{"formula": "Ia-3 Gd2O3(110) on R3c LiTaO3(11-20)", "xc": "r²SCAN+rVV10 with HSE06 band edges", "remark": "4f levels left out", "valence band offset ΔE_v (positive if lower in LiTaO₃) [eV]": 0.44, "conduction band offset ΔE_c (positive if lower in LiTaO₃) [eV]": 0.59}
{"formula": "AlAs/ZnTe₀.₃₁₂₅S₀.₆₈₇₅, (110) orientation, at the in-plane lattice constant of GaAs", "xc": "HSE06 with spin–orbit coupling", "valence band offset ΔE_v (positive if lower in ZnTe0.3125S0.6875) [eV]": 0.151, "calculated bandgap of AlAs [eV]": 1.969, "calculated bandgap of ZnTe0.3125S0.6875 [eV]": 1.954}
{"formula": "orthorhombic Si₂N₂O(100) on top of monolayer MoS₂", "xc": "r²SCAN+rVV10", "remark": "carriers leaked into the film; an idealized interface; this method failed its lab check", "relaxed-ion inverse interface capacitance [m²/F]": -6.2, "additional equivalent oxide thickness (EOT) including ionic relaxation [Å]": -2.2}
{"formula": "crystalline Ti₃AlC₄/ZrO₂ interface, with 4.5 O/nm² at the interface", "xc": "DFT (r2SCAN)", "remark": "a learned potential made the glass", "separated-electrode WF [eV]": 5.125}
{"formula": "amorphous Ga0.6La0.4O1.5 on GaN", "xc": "DFT (r2SCAN)", "remark": "a learned potential made the glass", "dielectric layer mass density [g/cc]": 5.375, "high-frequency dielectric constant of the insulator": 3.590}
{"formula": "C₄₉-TiSi₂ contact to Si(110), with Sr segregation", "xc": "r²SCAN with HSE06 band edges", "remark": "this method failed its lab check", "Φ_Bn [eV]": 0.57, "Φ_Bp [eV]": 0.55}
{"formula": "tetragonal Ga₂AsP(100) [zincblende (110)] on top of tetragonal CuAlSe₂(110)", "xc": "r²SCAN+rVV10", "reversible work per unit area to separate the interface into two free surfaces [J/m^2]": 1.57, "shortest cross-interface distance d_min [Å]": 2.21, "interface dipole [eV]": -0.09}
{"formula": "L12 VRh₃(100) on TiO₂(112) [I4₁/amd]", "xc": "r²SCAN+rVV10 with HSE06 band edges", "remark": "this method failed a lab check: a barrier's change between two metals on one substrate", "Φ_Bn [eV]": 0.30, "Φ_Bp [eV]": 3.29}
{"formula": "Bi(0001)/monolayer WSi₂N₄", "xc": "r²SCAN+rVV10 with HSE06 band edges", "remark": "this method failed a lab check: a barrier's change between two contacts, against spectra", "Φ_Bn [eV]": 0.823, "Φ_Bp [eV]": 1.871}
{"formula": "La₂Sn₅ contact to AlGaN₂(101̄0)", "xc": "r²SCAN with HSE06 band edges", "remark": "this method failed its lab check", "Φ_Bn [eV]": 2.01, "Φ_Bp [eV]": 2.17}
{"formula": "tetragonal Ba₃SiO₅(112) with a monoclinic Cu₂SiS₃(010) overlayer", "xc": "r²SCAN+rVV10 with HSE06 band edges", "valence band offset ΔE_v (positive if lower in Ba₃SiO₅) [eV]": -0.63, "conduction band offset ΔE_c (positive if lower in Ba₃SiO₅) [eV]": -3.06}
{"formula": "cubic InP(110) on top of rhombohedral IrF₃(101̄4)", "xc": "r²SCAN+rVV10", "work per unit area to separate the interface into two free surfaces [J/m^2]": 2.09, "shortest film–substrate distance [Å]": 2.20, "interface dipole [eV]": -1.95}